Simulation summary

Compound  Space group  Functional  Remark  Result
W17O47  P2/m  rev-vdW-DF2  not checked against measurements; its phonons are doubtful; open d shells are described poorly without a U  harmonic free energy of formation at 200 °C (from solid W and O2 gas at 1 bar) -1.940 eV/atom; harmonic free energy of formation at 300 °C (from solid W and O2 gas at 1 bar) -1.874 eV/atom; harmonic free energy of formation at 400 °C (from solid W and O2 gas at 1 bar) -1.808 eV/atom
Zr3Al  Pm-3m  r²SCAN+rVV10//rev-vdW-DF2  not checked against measurements  harmonic free energy of formation at 200 °C -0.308 eV/atom; harmonic free energy of formation at 300 °C -0.305 eV/atom; harmonic free energy of formation at 400 °C -0.302 eV/atom
Rh4Al13  C2/m, No. 12  RPBE//rev-vdW-DF2  not checked against measurements  harmonic free energy of formation at 200 °C -0.590 eV/atom; harmonic free energy of formation at 300 °C -0.588 eV/atom; harmonic free energy of formation at 400 °C -0.587 eV/atom
α-titanium tribromide  -  r²SCAN+rVV10//rev-vdW-DF2  not checked against measurements; has imaginary modes; open d shells are described poorly without a U  harmonic free energy of formation at 200 °C (from solid Ti and Br2 gas at 1 bar) -1.379 eV/atom; harmonic free energy of formation at 300 °C (from solid Ti and Br2 gas at 1 bar) -1.322 eV/atom; harmonic free energy of formation at 400 °C (from solid Ti and Br2 gas at 1 bar) -1.266 eV/atom
CsCl-type ZrZn  -  optB88-vdW//rev-vdW-DF2  not checked against measurements  harmonic free energy of formation at 200 °C -0.274 eV/atom; harmonic free energy of formation at 300 °C -0.269 eV/atom; harmonic free energy of formation at 400 °C -0.264 eV/atom
anti-NiAs-type rhodium monoboride  -  RPBE//rev-vdW-DF2  not checked against measurements  harmonic free energy of formation at 200 °C -0.423 eV/atom; harmonic free energy of formation at 300 °C -0.427 eV/atom; harmonic free energy of formation at 400 °C -0.430 eV/atom
VBr2 (vanadium(II) bromide)  C2/m, No. 12  RPBE//rev-vdW-DF2  not checked against measurements; open d shells are described poorly without a U  harmonic free energy of formation at 200 °C (from solid V and Br2 gas at 1 bar) -0.583 eV/atom; harmonic free energy of formation at 300 °C (from solid V and Br2 gas at 1 bar) -0.529 eV/atom; harmonic free energy of formation at 400 °C (from solid V and Br2 gas at 1 bar) -0.475 eV/atom
MnP-type rhodium silicide  -  r²SCAN+rVV10//rev-vdW-DF2  not checked against measurements  harmonic free energy of formation at 200 °C -0.849 eV/atom; harmonic free energy of formation at 300 °C -0.848 eV/atom; harmonic free energy of formation at 400 °C -0.848 eV/atom